Calculated properties

Formula & Space group & System & Functional & Remark & Result \\
\hline
reaction GaH$_2$F(g) + e⁻ → GaHF⁻(g) + H(g) & - & - & CCSD(T)//ωB97X-D3(BJ) & not checked against measurements & thermochemical threshold energy at 0 K 1.65 eV \\
CH$_2$(ads) on clean Cu(111) & - & adsorbed as the whole molecule, 1.14 per square nanometre & RPBE & the same calculation in r2SCAN+rVV10 missed its lab check & adsorption energy (negative if bound) -2.77 eV \\
molybdenum disilicide & I4/mmm & migration of the Na interstitial & r2SCAN & - & magnetic moment of Na (at the transition state) 0.0 μB; relaxation volume (at the transition state) 30.0 Å³; shortest Na-Si distance (at the transition state) 2.31 Å; shortest Na-Mo distance (at the transition state) 2.48 Å \\
P42/nmc-phase ZrO$_2$ whose cation sites are 12.5% Y and whose anion sites are 6.25% F & - & zero stress, one Zr$_{28}$Y$_4$O$_{60}$F$_4$ special quasirandom structure (SQS) & HSE06 on r2SCAN+rVV10 geometries & the same calculation in r2SCAN+rVV10 missed its lab check & energy relative to the polar Pca21 phase 14.8 meV per formula unit \\
Au_6 cluster on the bare buckled-dimer Si(100) surface in its p(2×2) cell & - & most stable configuration found, no reaction with the surface & HSE06+D3(BJ)//r2SCAN+rVV10 & the same calculation in r2SCAN+rVV10 missed its lab check; may include a change of the surface itself; a larger cell may hold a lower, longer shape; rests on an intact structure that is metastable against reacting with the surface; the program warned about an electronic state & binding energy per atom against isolated adatoms (positive if bound) 0.17 eV \\
Co(EtCp) adsorbed on Si-terminated CoSi2(111) & - & - & rev-vdW-DF2 & this method missed its lab check & formation energy (against Co(s), CH4(g) and H2(g)) 5.00 eV \\
Ir(111)-(2×2) with 0.25 ML of O in fcc sites & - & Ge atom (in GeH2; bonded to 2 H, and to 2 Ir of the surface) of reacted GeH4 (split into GeH2 (on Ir) and 2 × H (on Ir)), surface coverage 0.98 nm⁻² & r2SCAN ΔSCF on r2SCAN+rVV10 geometries & its lab check passed, but had no case like this; a 3p hole stands in for the 3d one; other products may be lower & core-level Ge 3d5/2 binding energy (from the Fermi level, calibrated to one measured line) 29.01 eV \\
non-crystalline InGaZnO$_4$ & - & Zn atom (bonded to 4 O; 3.95 Å from the defect) at interstitial H (charge -1; as a hydroxyl; nearest metals Zn at 2.4 Å, Ga at 2.6 Å, In at 2.6 Å, In at 2.9 Å and Zn at 3.2 Å) & r2SCAN & such values missed their lab check; a learned potential made the glass; it may ionize in a larger cell; metals trap two of the electrons, and in HSE06 such forms are almost never as stable as charge +1; includes a lasting rearrangement of the glass; the sign means little, as η is near 1 & quadrupole coupling C_Q of ⁶⁷Zn 20.3 MHz; field-gradient asymmetry η 0.90 \\
gas-phase ion-pair formation e⁻ + MoCl4(NMe2) → MoCl3(NMe2)⁺ + Cl⁻ + e⁻ & - & - & r2SCAN-D4//ωB97X-D3(BJ) & not checked against measurements & thermochemical threshold energy at 0 K 6.26 eV \\
reaction NiCl* + H* → Ni* + HCl* on Ni-terminated δ-Ni2Si(100) (axes b < a < c) & - & - & r2SCAN+rVV10//rev-vdW-DF2 & the same calculation in rev-vdW-DF2 missed its lab check; the saddle is mainly another motion than the bond's breaking & activation barrier from the separately adsorbed reactants 1.47 eV \\
gaseous tetrakis(ethylmethylamido)tin (Sn(NEtMe)4) & - & Sn atom (bonded to 4 N), isolated molecule & r2SCAN on r2SCAN+rVV10 geometries & - & Bader charge of Sn (ground state) 2.10 e; Bader charge of Sn (with the core hole, counting its charge) 2.31 e \\
the gas-phase reaction La(iPr-fmd)3 + NH3 → La(NH2)(iPr-fmd)2 + HiPr-fmd & - & iPr-fmd: N,N'-diisopropylformamidinato & r2SCAN-D4//PBE0-D3(BJ) & not checked against measurements; the saddle lies below the separated products; the barrier from the reactants' complex may be much higher & activation enthalpy at 298 K (one step, from separated reactants) -11.3 kJ/mol \\